DFT-r2SCAN gives monoclinic In4AlGaP2As4 (Cm) a mean distance from Al to its 4 nearest neighbours of 2.500 Å and a mean distance from Ga to its 4 nearest neighbours of 2.505 Å. DFT (LDA) predicts that Cd6TeS5 (Cm) has a calculated smallest direct gap of 0.430 eV. DFT-HSE06 gives trigonal EuLaZn3In (P3m1) a formation energy of -0.4 eV per atom. DFT-PBEsol gives rhombohedral In5Al2As5Sb2 (R3m) a formation energy of -0.2 eV per atom. SevenNet-l3i5 (machine-learned potential) gives orthorhombic CrRh (Pmma) (remark: without LO-TO splitting) a highest zone-center phonon of 269 cm⁻¹. optPBE-vdW predicts that cubic Mg2LuAg (F-43m) has a lowest optical phonon at the zone centre (negative if imaginary) of 91.73 cm⁻¹. SevenNet-0 (machine-learned potential) gives tetragonal Ag2ZnF4 (I-4) a volume of 22 Å³ per atom. r2SCAN-L predicts that Ta3MoGeP3 (Amm2) (remark: doubtful: it includes the strain energy of another functional's geometry) has a formation energy of -0.6 eV per atom. r2SCAN+D3(BJ) predicts that orthorhombic Ti6TeSe3 (Amm2) has a formation energy of -1.0 eV per atom. DFT-HSE06 predicts that WRh2Al (P4/mmm) has a calculated band gap of 0.0 eV. GW (G0W0 from PBE) predicts that rhombohedral MgCdZn3Se5 (R3m) has a calculated band gap of 2.0 eV. DD-r2SCANH predicts that zinc-blende cadmium(II) selenide (F-43m) (uniaxial strain ∥ [111]: -1.6%) has a calculated band gap of 1.5 eV. Experiment gives unstrained CdSe (sphalerite, F-43m) a band gap of 1.7 eV (300 K, direct). DFT-HSE06 predicts that tetragonal ZrIr2Zn (P4/mmm) (under biaxial strain of +0.75% in the (110) plane) (remark: without LO-TO splitting) has a highest zone-center phonon of 220 cm⁻¹. evGW0@r2SCAN predicts that ScAlN2 (P3m1) (at 7.5 GPa) has a calculated smallest direct gap of 4.989 eV. MACE-MPA-0 (machine-learned potential) predicts that Cu3GaS4 (I-42m) (remark: without LO-TO splitting) has a highest zone-center phonon of 310 cm⁻¹. DFT-PBEsol predicts that hexagonal ZrNbAlC (P-6m2) has an elastic constant C33 of 263.1 GPa, an elastic constant C44 of 117.0 GPa, a Poisson's ratio (Hill average) of 0.233, a longitudinal speed of sound in a polycrystal of 7.066 km/s, a transverse speed of sound in a polycrystal of 4.171 km/s and an elastic Debye temperature of 551.9 K.